DFT results

We ran r2SCAN meta-GGA on Y₂Be₉Al₈ intermetallic [R3̄m, No. 166] and found that its formation energy is -0.05 eV/atom.
We ran r²SCAN+rVV10, averaged at 300 K on Bi₂S₂AtI [Pmm2, No. 25] and found that its mean hole mass is 0.65 mₑ.
When Sr2PdPtP2 [Imm2] is calculated with GGA-PBEsol, the rise of pressure for each kelvin at fixed volume and 300 K by PBEsol is 3.09 MPa/K.
When NaCa2N [P63/mmc] is calculated with r2SCAN meta-GGA, the formation energy is -0.67 eV/atom.
When CsLaZnTe3 [Cmcm] is calculated with r²SCAN+rVV10, the calculated least direct gap is 1.93 eV. As measured, it has a band gap of 2.12 eV (orthorhombic, approximate).
When the lithium magnesium silicide LiMg₂Si [F4̄3m, No. 216] is calculated with r2SCAN meta-GGA, the density is 1.94 g/cm³, the cohesive energy is 2.41 eV/atom and the states at Fermi level is 0.283 per eV per atom.
We ran HSE06 hybrid DFT on the lithium tungsten oxide Li₄WO₅ [I4, No. 79] (remark: without LO-TO splitting) and found that its highest zone-center phonon frequency is 821 cm-1.
We ran r²SCAN+rVV10 on β-CdO₂H₂ and found that its net magnetic moment is 0.00 μB/atom.
When Cd₅Te₄I₂ [P4̄m2, No. 115] is calculated with r2SCAN meta-GGA, the mean electron effective mass is 0.15 m_e.
We ran rev-vdW-DF2 on the indium niobium molybdenum sulfide In₄NbMoS₄ [Pm, No. 6] and found that its density is 5.89 g/cm³ and its states at Fermi level is 0.31 per eV per atom.
We ran r²SCAN, averaged at 300 K on the lanthanum manganese palladium oxide La₂MnPdO₆ [R3̄, No. 148] and found that its mean hole mass is 0.62 mₑ.
We ran r²SCAN+D4 on LuSeCl [Pbcn] and found that its volume is 31.3 Å³/atom.